Calculated properties

We ran r2SCAN+rVV10 on one Kr atom on free-standing graphene with a six-atom hole (one ring) whose 6 rim atoms each carry one H (at the transition state for passing through) and found that its enlargement of the opening, measured as the mean in-plane movement of the guest's nearest neighbours away from it is 0.16 Å.

We ran r2SCAN+rVV10 on one H2 molecule interacting with a free-standing graphene sheet with a naphthalene-shaped ten-atom vacancy whose 8 edge atoms are each bonded to one H atom (at the top of the permeation barrier) and found that its enlargement of the opening, measured as the mean in-plane movement of the guest's nearest neighbours away from it is 0.05 Å, its max. atomic displacement (sheet) is 0.67 Å, its sheet deformation energy is 0.04 eV and its M_tot (spin) is 0.00 μB.